Simulation summary

We ran r2SCAN+rVV10 on AgGaSnO2 (space group P-1) and found that its net magnetic moment μ is 0.00 μB per atom.

When IrKSi (space group P4/nmm) is calculated with r2SCAN+rVV10, the bulk modulus B$_0$ is 33 GPa.

When Fe$_3$O$_4$(OH)·2H$_2$O (space group Cc) is calculated with r2SCAN+U+rVV10, the shear modulus μ is 56 GPa and the E-modulus is 144 GPa.

When anatase HfO$_2$ is calculated with r²SCAN, the net magnetic moment μ is 0.00 μB per atom.